Calculated properties

CO2 [Pa-3], +3% uniaxial strain along [110] by HLE17 -> electron effective mass 0.82 electron masses